a-Al<sub>2</sub>O<sub>3</sub> slab with 7.2 surface OH per nm², reaction [C2H5O]* + Mo(PhEt)2 → [C2H5O]Mo(PhEt)* + PhEt (Mo(PhEt)2 = bis(ethylbenzene)molybdenum) at a full inhibitor layer of ethanol (bound by EtOH + OH* → C2H5O* + H2O; 5.4 per nm²), simulation cell cross-section 1.11 nm²; optB88-vdW//r²SCAN+rVV10 (remark: not checked against measurements; an unconfirmed saddle; crowded by its periodic images; one patch of a glass that a learned potential made; the slab has a lower form); activation energy from the adsorbed state 2.75 eV
TiO<sub>2</sub> in non-crystalline form, reaction Ti-O + NH3 → Ti-NH2 + H-O of one molecule with one Ti-O bond, for one representative 1.92 Å Ti–O bond, attacked Ti coordinated by 6 O, leaving O by 3 Ti, at 97° and 155° to the breaking bond; r²SCAN+rVV10 (remark: not checked against measurements; a learned potential made the glass; other bonds change too; the search is unsure in glasses with a metal); pre-reactive complex energy relative to the separated reactants (free molecule and empty glass) 1.54 eV
α-cristobalite SiO<sub>2</sub>(101) surface with 4.9 Si-CH<sub>3</sub> groups per nm², C atom (in C2H6N; bonded to 3 H and N; 4.6 Å above the adsorbate-free surface's top heavy atom; one of 2 alike) of reacted Sn(NMe2)4 (split into C7H21N3Sn (with CH3 from the slab, with no bond to the surface) and C2H6N (on Si)), at a coverage of 0.61/nm²; PBEsol ΔSCF on r²SCAN+rVV10 geometries (remark: its lab check passed, but had no case like this; other products may be lower); BE(C 1s) relative to E<sub>vac</sub> of the surface prior to adsorption (single-line experimental calibration) 290.89 eV
gaseous InHFCl, name: chlorofluorohydridoindium; ωB97M-V//ωB97X-D3(BJ); In 5p AO contribution to the excess-electron MO (optimized anion) 38 %; In 5s AO contribution to the excess-electron MO (optimized anion) 30 %; H 1s AO contribution to the excess-electron MO (optimized anion) 11 %; Cl 3p AO contribution to the excess-electron MO (optimized anion) 9 %; F 2p AO contribution to the excess-electron MO (optimized anion) 5 %; excess-electron MO fraction outside the free atoms' occupied AO shells (optimized anion) 7 %
diamond cubic Si [Fd-3m], B-vacancy complex (B<sub>Si</sub>–V<sub>Si</sub>), charge +1, atom: Si with 1 B at 2.04 Å and 3 Si at 2.38 to 2.39 Å, 2.0 Å from the defect; HSE06 ΔSCF on r²SCAN geometries (remark: such values missed their lab check; one k-point can split like atoms by about 0.3 eV; the frozen core may make Si's shifts 10 to 20% too large); binding-energy shift of the Si 2p photoemission peak from its position in the defect-free material 0.24 eV
pristine Ru(0001), surface Ru atom (bonded to H and 9 Ru, and to Si of the adsorbate; 0.1 Å above the adsorbate-free surface's top heavy atom; one of 2 alike) beside reacted SiH2(NHtBu)2 (split into C8H21N2Si (on Ru) and H (on Ru)), at a coverage of 0.63/nm²; r²SCAN ΔSCF on r²SCAN+rVV10 geometries (remark: its lab check passed, but had no case like this; other products may be lower); Fermi-referenced Ru 3d5/2 XPS binding energy calibrated to a single measured peak 279.61 eV; Ru 3d5/2 chemical shift referenced to the substrate's own Ru 3d5/2 line -0.38 eV; initial-state component of the Ru 3d5/2 binding energy shift with respect to the substrate line -0.41 eV; Ru 3d5/2 final-state shift vs. the substrate line 0.03 eV
CH<sub>3</sub>N(CH<sub>3</sub>)CH<sub>2</sub>C(CH<sub>3</sub>)O adsorbate on Ni-terminated δ-Ni<sub>2</sub>Si(100) (lattice axes b < a < c); optB88-vdW//rev-vdW-DF2 (remark: the same calculation in rev-vdW-DF2 missed its lab check on binding energies); adsorption Gibbs free energy ΔG<sub>ads</sub>(T, p) at T = 200 °C and p = 10 Pa, harmonic approximation -0.47 eV; adsorption Gibbs free energy ΔG<sub>ads</sub>(T, p) at T = 300 °C and p = 10 Pa, harmonic approximation -0.15 eV; adsorption Gibbs free energy ΔG<sub>ads</sub>(T, p) at T = 400 °C and p = 10 Pa, harmonic approximation 0.16 eV
amorphous HfO2 with 6.7 OH per nm², reaction O-H* + HfI4 → O-HfI3* + HI at a full inhibitor layer of aniline (bound by aniline + OH* → C6H6N* + H2O; 4.2 per nm²), 1.19 nm² cell, gas at 10 Pa; transition-state theory on r²SCAN+rVV10 (remark: not checked against measurements; a higher saddle may lie on the way; one patch of a glass that a learned potential made; other bonds change too; with estimated vibrations); base-10 logarithm of the per-site net rate in s⁻¹ at 150 °C, assuming no competing reactions -27.1; base-10 logarithm of the per-site net rate in s⁻¹ at 250 °C, assuming no competing reactions -22.4; base-10 logarithm of the per-site net rate in s⁻¹ at 350 °C, assuming no competing reactions -19.1
perovskite-type CaTiO<sub>3</sub> in which tin replaces 6 of the titanium atoms in 8 formula units, single stress-free SQS cell, P21, axes a<sub>pc</sub> ≤ b<sub>pc</sub> ≤ c<sub>pc</sub>; r²SCAN+rVV10 (remark: not checked against measurements; includes local shifts around the defects); average polar displacement of Ti along a 0.096 angstrom; average b-axis polar displacement of titanium atoms 0.000 angstrom; average polar displacement of Ti along c 0.000 angstrom; ionic polarization calculated from formal charges 4.6 μC cm⁻²
low-density non-crystalline InGaZnO<sub>4</sub> (mass density 5.24 g/cm³), O atom (bonded to 2 Ga and 1 Zn; 3.35 Å from the defect) at an O vacancy holding one H (charge +1; as H on metal; the missing O was bonded to 2 In and 1 Zn; nearest metals In at 2.0 Å, In at 2.1 Å, Zn at 2.2 Å, Zn at 3.1 Å and Ga at 3.2 Å); r²SCAN (remark: not checked against measurements; a learned potential made the glass; without the cell's charged background, about 0.2 eV higher per unit of positive charge; with the core hole its sign may differ); initial-state O 1s binding energy relative to the average for oxygen in the defect-free film 0.13 eV; O 1s binding energy shift in the initial-state approximation, relative to the same atom without the defect 0.11 eV
reaction TiCl4* + Si* → TiCl3* + SiCl* on Si-terminated C54-TiSi2(111); optB88-vdW//rev-vdW-DF2 (remark: this method puts whole depositions too far uphill; the surface itself rearranges); ΔE of reaction with adsorbates at infinite separation -0.08 eV
Pd_ad on free-standing ML 2H-MoSe<sub>2</sub>; rev-vdW-DF2; thermodynamically stable charge state with the Fermi level at mid-gap 0.00 e
amorphous mixed oxide of indium, gallium and zinc in the atomic proportions 1:3:2, Zn atom (with a share of the trapped electrons; neighbours O at 1.98, 1.99 and 2.02 Å; nearest metal Ga at 2.36 Å; 4.23 Å from the defect) at an O vacancy holding one H (charge -1; as H on metal; the missing O was bonded to 2 In, 1 Ga and 1 Zn; nearest metals Ga at 1.8 Å, In at 1.9 Å, Zn at 2.6 Å, In at 3.0 Å and Ga at 3.6 Å); r²SCAN (remark: such values missed their lab check; a learned potential made the glass; it may ionize in a larger cell; metals trap two of the electrons, and in HSE06 such forms are almost never as stable as charge +1); ⁶⁷Zn NQCC (C_Q) 11.6 MHz; quadrupolar asymmetry parameter η<sub>Q</sub> 0.37
Ni/GaS monolayer with one upper-face S monovacancy (one Ni atom, no substrate); rev-vdW-DF2 on r²SCAN+rVV10 geometries (remark: not checked against measurements); trans-sheet penetration energy barrier measured from the deepest adsorption or binding site 2.65 eV
slab model of the orthorhombic Pca21 Hf<sub>0.5</sub>Zr<sub>0.5</sub>O<sub>2</sub> (001) surface (free-standing, 6 cation layers), polar axis c, Hf and Zr in alternate planes, 1×2 cell, with 2 × (OH⁻ added on the positive face and H⁺ added on the negative face), doped with 2 La for Hf and 1 O vacancy per 53 Å² cell, dopants in the middle layers; r²SCAN+rVV10 (remark: not checked against measurements; the doped film is only metastable; sensitive to the arrangement of H; its sign can depend on which middle layer the dopants took); change in vacuum-level offset upon doping (positive-polarization face minus negative-polarization face) -0.09 eV
amorphous SiOCN with 11% H (modelled as Si40O40N18C10H14), reaction Si-N + HF → Si-F + H-N of one molecule with one Si-N bond, at one 1.73 Å bond picked for a low transition state, with the attacked Si bonded to 3 O and 1 N, and the leaving N to 1 H and 2 Si at angles of 116° and 116° to the bond; transition-state theory on r²SCAN+rVV10 (remark: not checked against measurements; the glass is a bond-switching model; may be several orders of magnitude too high; the highest of 2 saddles; no tunnelling or back reaction); log10 of the rate constant in s⁻¹ from the pre-reaction complex at 25 °C 0.2; log10 per-bond rate (s⁻¹, equilibrated with 1 bar of gas, 25 °C) 0.2
Ta<sub>2</sub>Se<sub>8</sub>I [I422], relaxed using the r2SCAN functional; r²SCAN+SOC (remark: without dispersion, so weakly bound layers or chains may lie too far apart); (ρ₀λ)_a, constant mean free path 3240 ×10⁻¹⁶ Ω m²; c-axis ρ₀λ figure of merit in the constant-mean-free-path approximation 43.6 ×10⁻¹⁶ Ω m²; resistivity scaling figure of merit ρλ (constant-λ approximation, from orientation-averaged σ) 127 ×10⁻¹⁶ Ω m²
Si<sub>28</sub>B<sub>6</sub>P<sub>4</sub>O<sub>75</sub> model of BPSG with three B and two P for every 14 Si, reaction Si-O + H2 → Si-H + H-O of one molecule with one Si-O bond, attack on the Si of an SiO4 unit at one 1.6 Å bond chosen for a low saddle point, leaving O shared by 2 Si with a bridging angle of 149°; r²SCAN on r²SCAN+rVV10 geometries (remark: barely checked against measurements; the glass is a bond-switching model; other bonds change too; probably about 0.2 eV too low, to judge by coupled cluster on molecules; a higher saddle may lie on the way); transition-state energy relative to the gas-phase molecule and pristine glass 1.76 eV; barrier height from the molecule's lowest-energy configuration adjacent to the bond 1.55 eV
TS(MoOF<sub>4</sub> + H<sub>2</sub>O → Mo(OH)<sub>2</sub>F<sub>4</sub>, gas-phase addition), via the spin-singlet route; ωB97X-D3(BJ); H-O distance (breaking bond) 1.27 angstrom; MBO(H–O) for the breaking bond 0.36; length of the forming Mo–O bond 2.05 angstrom; Mayer bond order (MBO) of the Mo–O bond being formed 0.73; length of the forming H–O bond 1.17 angstrom; Mayer bond order (MBO) of the H–O bond being formed 0.52
bare Cu(111) surface, reaction RuO4 → RuO3* + O* at a full inhibitor layer of pivalic acid (bound by tBuCOOH → C5H9O2* + ½ H2; 3.4 per nm²), less one molecule per cell,, simulation cell cross-section 1.48 nm²; r²SCAN+rVV10 (remark: the inhibitors move aside, over an unknown barrier); interatomic distance between the reacting ruthenium and oxygen atoms at the transition state 2.40 angstrom; interatomic distance between the reacting ruthenium and copper atoms at the transition state 2.76 angstrom; interatomic distance between the reacting oxygen and copper atoms at the transition state 1.94 angstrom
amorphous mixed oxide of indium, gallium and zinc in the atomic proportions 5:1:6, O atom (bonded to 4 In; 3.07 Å from the defect) at interstitial H (charge -1; as a hydroxyl; nearest metals In at 2.2 Å, Zn at 2.4 Å, Zn at 2.5 Å, In at 2.5 Å and In at 2.9 Å); HSE06 on r²SCAN geometries (remark: such values missed their lab check; a learned potential made the glass; metals trap two of the electrons, and in HSE06 such forms are almost never as stable as charge +1; includes a lasting rearrangement of the glass); ¹⁷O C_Q 2.33 MHz
the gas-phase protolysis MoOCl4 + HI → MoOCl3I + HCl; ωB97M-V//ωB97X-D3(BJ); Eckart tunneling coefficient of the highest-lying transition state at 100 °C 1.1; Eckart tunneling coefficient of the highest-lying transition state at 200 °C 1.1; Eckart tunneling coefficient of the highest-lying transition state at 300 °C 1; Eckart tunneling coefficient of the highest-lying transition state at 400 °C 1
the coincidence interface of NiAl(110) with bcc Ta(110), matched at 2:3 surface cells, rotated by 0°, Ta strained by 0.1% and 0.1%; r²SCAN+rVV10 (remark: not checked against measurements; an idealized interface); cleavage work within the NiAl film or substrate, leaving its interfacial layer attached 4.00 J/m²
gaseous Zn(tBu), name: (tert-butyl)zinc; CCSD(T)//ωB97X-D3(BJ) (remark: not checked against measurements); ionization energy without geometry relaxation 6.72 eV; adiabatic ionization energy 6.61 eV; vertical first electron affinity 0.85 eV; adiabatic electron affinity 0.91 eV; VDE (anion) 1.00 eV
Ti(CH3CH(CH3)O)3(CH3C(CH3)O) adsorbed on Al-terminated γ-TiAl(110); rev-vdW-DF2; sum of net atomic Bader charges over the adsorbate -2.55 e; work function shift on adsorption at 1 adsorbate per 1.83 nm² -0.76 eV; highest unscaled harmonic adsorbate frequency ω<sub>max</sub> 3037 cm⁻¹
sinoite (Si<sub>2</sub>N<sub>2</sub>O), C–vacancy defect pair (C<sub>N</sub>–V<sub>N</sub>), charge +3, spin 1/2, about C1 symmetry, nucleus: O with 2 Si at 1.61 to 1.64 Å, 2.76 Å from the atom with the most spin; DD-PBE0 on HSE06 geometries; isotropic hyperfine interaction with the oxygen-17 nucleus -17.7 MHz; oxygen-17 anisotropic hyperfine constant b, defined by A∥ = a + 2b -3.33 MHz; ¹⁷O nuclear quadrupole coupling e²Qq/h -5.34 MHz; atomic spin population (Voronoi partitioning) 0.021 electrons
amorphous Si3N4 with 4.3 F and 4.3 NH per nm², etch step (*N)3SiF + HF(g) → (*N)2SiF2 + *NH (HF breaking the Si-N back bond), at the Si that starts bonded to F at 1.58, N at 1.73, N at 1.77 and N at 1.80 Å, whose 1.80 Å bond breaks, 1.16 nm² cell; transition-state theory on rev-vdW-DF2//r²SCAN+rVV10 (remark: r2SCAN+rVV10 missed its lab check on barriers; its edge-sharing tetrahedra may be unusually reactive; one patch of a glass that a learned potential made; one site of one small amorphous model; the surface is metastable, as it has a lower form); decadic logarithm of the barrier-crossing frequency per vacant site in s⁻¹ from the gas at 1 Torr and 25 °C -5.7; decadic logarithm of the barrier-crossing frequency per vacant site in s⁻¹ from the gas at 1 Torr and 250 °C -2.3; decadic logarithm of the barrier-crossing frequency per vacant site in s⁻¹ from the gas at 1 Torr and 600 °C -0.4; log₁₀ of the surface reaction rate constant k (s⁻¹) from the adsorbed state at 25 °C -3.5; log₁₀ of the surface reaction rate constant k (s⁻¹) from the adsorbed state at 250 °C 3.1; log₁₀ of the surface reaction rate constant k (s⁻¹) from the adsorbed state at 600 °C 6.5
reaction Ni(CH2CHCH2)(Cp)* → Ni(CH2CHCH2)* + (Cp)* on Ni/Si-terminated NiSi(010) (axes b < a < c); harmonic transition-state theory on r²SCAN+rVV10//rev-vdW-DF2 (remark: the same calculation in rev-vdW-DF2 missed its lab check on barriers; the path may rise further; only an estimate, as no saddle converged); log10(k<sub>1</sub>/s⁻¹), forward step, T = 200 °C 11.1; log10(k<sub>1</sub>/s⁻¹), forward step, T = 300 °C 11.4; log10(k<sub>1</sub>/s⁻¹), forward step, T = 400 °C 11.5; log10(k<sub>rev</sub>/s⁻¹) at 300 °C, per site at unit coverages -9.4; log₁₀ of the surface reaction probability per collision from the gas phase at 300 °C 0.0
180° domain wall on the (10-10) plane in wurtzite Al<sub>0.926</sub>Y<sub>0.037</sub>B<sub>0.037</sub>N, IDB*-type inversion domain wall (zigzag), one random occupation of a 216-site cell; r²SCAN on r²SCAN+rVV10 geometries (remark: not checked against measurements); domain wall energy density 222 mJ/m²; average activation energy per unit wall area for moving a flat domain wall by one step 523 mJ/m²
a-In-Ga-O (cation ratio In:Ga = 3:1), In atom (bonded to 6 O; 2.72 Å from the defect) at interstitial H (charge +1; as a hydroxyl; nearest metals In at 2.5 Å, In at 2.7 Å, In at 2.7 Å, Ga at 2.8 Å and Ga at 2.9 Å); LAK on r²SCAN geometries (remark: such values missed their lab check, which had only other elements; a learned potential made the glass; includes a lasting rearrangement of the glass); ¹¹⁵In nuclear quadrupole coupling constant (C_Q) 132 MHz
Mg_Mo in the first atomic plane of stepped Mo(321); RPBE on rescaled rev-vdW-DF2 geometries (remark: the same calculation in rev-vdW-DF2 missed its lab check on pure metals); substitution energy E<sub>sub</sub> (Mg on the Mo site, elemental solid reference states) -0.65 eV; E<sub>segr</sub> from a like site at 4.0 Å depth to this site (negative if exothermic) -1.45 eV
4H-SiC [P6<sub>3</sub>mc], Fe interstitial defect (Fe<sub>i</sub>), μ<sub>tot</sub>(q = -1) = 1 μB, μ<sub>tot</sub>(q = -2) = 0 μB; HSE; (-/2-) defect level above the top of the valence band 2.94 eV; (-/2-) defect level below the bottom of the conduction band 0.20 eV